Calculated properties

With rev-vdW-DF2, we obtain for N at a subsurface interstitial site of Ru(10-10) (N coverage of 1.4 atoms/nm², most favorable site 2.15 to 4.3 Å beneath the surface) a largest displacement of a host atom of 0.19 Å and a strain energy of the host lattice of 0.85 eV.
With rev-vdW-DF2, we obtain for the transition state for C diffusion into Rh(111) (θ_C = 1.8 atoms/nm², between the lowest energy minima in the depth ranges 0–2.15 Å and 2.15–4.3 Å) a largest displacement of a host atom of 0.26 Å and a strain energy of the host lattice of 1.39 eV.
With rev-vdW-DF2, we obtain for surface-bound atomic hydrogen on molybdenum (110) (H coverage 10.7 atoms/nm² (6 per cell), most weakly bound adatom at its most stable site, the rest staying adsorbed) a largest displacement of a host atom (in the cell, from all its H atoms together) of 0.08 Å and a strain energy of the host lattice (in the cell, from all its H atoms together) of 0.12 eV.